Calculated properties

Y7InO12 in Pm by optB88-vdW -> calculated smallest direct gap 2.514 eV
In2GaAl3As6 in P3m1 by hybrid DFT (HSE06) -> calculated band gap 1.10 eV